{"formula": "boron nitride", "sg": "#216", "case": "Vac_{B}–Vac_{N} center, charge -1, spin 1/2, about Cs symmetry, nucleus: B with 4 N at 1.51 to 1.59 Å, 1.51 Å from the atom with the most spin", "xc": "r2SCAN on HSE06 geometries", "remark": "in a test radical the isotropic part was over 25% off the all-electron value", "isotropic ¹¹B hyperfine coupling a [MHz]": -19.8, "axial ¹¹B hyperfine coupling b (A∥ = a + 2b) [MHz]": 2.31}
{"formula": "Sn substituting for Ni at the Σ3 (112)[1-10] symmetric tilt grain boundary in CsCl-type NiAl", "case": "1.24 solute atoms per nm²", "xc": "LAK + Landauer transport", "remark": "the same calculation in r2SCAN missed its lab check on pure metals' clean boundaries; may not be converged", "specific resistance added to the clean boundary's [fΩ m²]": 0.063, "specific resistance [fΩ m²]": 0.369, "mean electron reflection probability [%]": 27.8, "Landauer conductance per area [×10¹⁵ S/m²]": 0.7543}
{"formula": "HfRe2", "sg": "#194", "case": "geometry optimized at the r²SCAN level", "xc": "DFT-r2SCAN", "product ρλ of resistivity and mean free path (constant mean free path, along a) [×10⁻¹⁶ Ω m²]": 13.0, "product ρλ of resistivity and mean free path (constant mean free path, along c) [×10⁻¹⁶ Ω m²]": 10.5, "product ρλ of resistivity and mean free path (constant mean free path, from the conductivity's mean over directions) [×10⁻¹⁶ Ω m²]": 12.1}
{"formula": "BaMg4Si3", "sg": "#123", "case": "geometry optimized at the r²SCAN level", "xc": "DFT-HSE06", "remark": "its Fermi surface is small, so slight doping could change this greatly", "ballistic conductance per area (across the (001) plane) [×10¹⁵ S/m²]": 0.0345, "ballistic conductance per area (across the (100) plane) [×10¹⁵ S/m²]": 0.0498, "ballistic conductance per area (across the (110) plane) [×10¹⁵ S/m²]": 0.0529, "ballistic conductance per area (across the (101) plane) [×10¹⁵ S/m²]": 0.0495, "ballistic conductance per area (across the (111) plane) [×10¹⁵ S/m²]": 0.0514}
{"formula": "methyl-terminated OSG (SiCOH) with Me/Si ≈ 0.33 (Si30C10O55H30 cell)", "case": "one HF molecule, at rest in the lowest-energy site of one cell, centered 2.27 Å from the nearest atom of the pristine glass, shortest contact H–O 1.67 Å", "xc": "r2SCAN+rVV10", "remark": "the glass is a bond-switching model", "harmonic wavenumber of the guest with the glass held still (highest mode) [cm-1]": 3480, "harmonic wavenumber of the guest with the glass held still (2nd highest mode) [cm-1]": 750, "harmonic wavenumber of the guest with the glass held still (3rd highest mode) [cm-1]": 710, "harmonic wavenumber of the guest with the glass held still (4th highest mode) [cm-1]": 190, "harmonic wavenumber of the guest with the glass held still (5th highest mode) [cm-1]": 120, "harmonic wavenumber of the guest with the glass held still (6th highest mode) [cm-1]": 70}
{"formula": "CaPdSn2", "sg": "#63", "case": "r2SCAN cell and atomic positions, with b > c > a", "xc": "r2SCAN + Boltzmann transport with a constant mean free path", "remark": "not checked against measurements", "transverse orbital magnetoresistance Δρ/ρ (averaged over three axes, with field times mean free path at 100 T nm) [%]": 1.8, "transverse orbital magnetoresistance Δρ/ρ (averaged over three axes, with field times mean free path at 1000 T nm) [%]": 37, "longitudinal orbital magnetoresistance Δρ/ρ (averaged over three axes, with field times mean free path at 100 T nm) [%]": 0.68, "longitudinal orbital magnetoresistance Δρ/ρ (averaged over three axes, with field times mean free path at 1000 T nm) [%]": 15}
{"formula": "gas-phase reaction Fe(dmp)3 → Fe(dmp)2 + dmp", "case": "dmp: 3-dimethylaminopropyl", "xc": "PBE0-D3(BJ)", "remark": "not checked against measurements; a ground state's spin is unsure", "bond dissociation enthalpy at 298 K [kJ/mol]": 133.4, "reaction entropy at 298 K and 1 bar [J/(mol K)]": 241}
{"formula": "one Cd atom on a perfect hexagonal SiO2 bilayer sheet without a substrate", "case": "adsorbed state, relaxed", "xc": "r2SCAN+rVV10", "remark": "this method missed its lab check", "distance from the sheet's mid-plane [Å]": 4.77}
{"formula": "gas-phase dissociation GaH(OtBu) → GaH + OtBu", "xc": "CCSD(T)//ωB97X-D3(BJ)", "remark": "not checked against measurements", "bond dissociation energy at 0 K [eV]": 2.48}
{"formula": "zincite (zinc monoxide)", "case": "H_{O}", "observed": "ZnO (P63mc): defect level below the conduction band = 30 meV (for H, donor, approximate, EPR), defect level below the conduction band = 35 meV (for H, shallow donor D1, EPR/ENDOR and Hall)", "xc": "HSE06 + a hydrogenic model with r2SCAN's band mass", "remark": "the host's gap may be too narrow; this method missed its lab check", "transition level above valence band (+1/0) [eV]": 2.51, "transition level below conduction band (+1/0) [eV]": 0.03}
{"formula": "NH3-assisted hydrolysis of the Si–Si bond in the silicon cluster model Si(SiH3)(OH)2-SiH3 in aqueous solution", "case": "3 additional explicit water molecules, 1 M etchant, associative mechanism", "xc": "PBE0-D3(BJ)/SMD//B3LYP-D4", "remark": "this method missed its lab check; the change with temperature is unreliable", "log10 of the Eyring rate per bond in s⁻¹ (80 °C, 1 mol/L of etchant)": 4.0}
{"formula": "gaseous InH2(NiPr2)", "case": "name: (diisopropylamido)dihydridoindium", "xc": "ωB97X-D3(BJ)", "zero-point energy [eV]": 5.661}
{"formula": "electron-induced dipolar dissociation of gaseous TaH4 into H⁻ and TaH3⁺", "xc": "CCSD(T)//ωB97X-D3(BJ)", "remark": "not checked against measurements", "thermochemical threshold energy at 0 K [eV]": 10.04}
{"formula": "gaseous MoCl6", "case": "name: molybdenum hexachloride", "xc": "ωB97M-V//ωB97X-D3(BJ)", "Cl 3p share of the orbital emptied by vertical ionization [%]": 100, "root-mean-square radius of the orbital emptied by vertical ionization [Å]": 2.2}
{"formula": "reaction Si3H8* → SiH3SiH2* + SiH3* on Si-terminated tetragonal MoSi2(112) precovered with 12.1 O per nm²", "case": "surface cell area 1.24 nm²", "xc": "harmonic transition-state theory on optB88-vdW//rev-vdW-DF2", "remark": "the same calculation in rev-vdW-DF2 missed its lab check on clean surfaces' barriers; the surface itself rearranges; the layer has a lower arrangement that the search missed; may include a further rebuilding of the surface; a lower path, on which other bonds change too, may exist; only an estimate, as no saddle converged", "log10 of the forward rate constant in s⁻¹ (200 °C)": -0.8, "log10 of the forward rate constant in s⁻¹ (300 °C)": 1.4, "log10 of the forward rate constant in s⁻¹ (400 °C)": 3.0, "log10 of the backward rate constant in s⁻¹ (300 °C, per site at unit coverages)": 5.3}
{"formula": "reaction [Al(H2O)6]³⁺ + C3H6NO2⁻ ⇌ [Al(C3H7NO2)(OH)(H2O)4]²⁺ + H2O in aqueous solution", "case": "ligand, in any protonation state: β-alaninate", "xc": "ωB97M-V/SMD//B3LYP-D4 with 12 explicit outer waters plus a DLPNO-CCSD(T) correction found without them", "remark": "the same calculation in ωB97M-V/SMD missed its lab check; the method's mean absolute error on like measurements is 2.3 log units", "log10 of the binding constant at 25 °C": 5.4}